ZrO2 (polar orthorhombic, No. 29) doped with Ba and W on 3.12% and 3.12% of the cation sites respectively, cell and ions relaxed to zero stress, single Zr30BaWO64 SQS cell | HSE06 (remark: not checked against measurements) | mean high-frequency relative permittivity 4.66
monoclinic P21/c Hf0.5Zr0.5O2 co-doped with La (9.38%) and V (9.38%) on the cation sublattice, cell and ions relaxed to zero stress, single Hf13Zr13La3V3O64 SQS cell | r²SCAN (remark: not checked against measurements) | mean high-frequency relative permittivity 4.95